According to DFT-r2SCAN, an O atom (bonded to 1 In, 1 Ga and 1 Zn at 1.82 to 2.08 Å) in amorphous InGaZnO4 of low density (4.75 g/cm³) (defect-free, quenched sample 4) (remark: such values missed their lab check; a learned potential made the glass) has a nuclear quadrupole coupling constant C_Q of ¹⁷O of 3.67 MHz and an electric-field-gradient (EFG) asymmetry η of 0.64.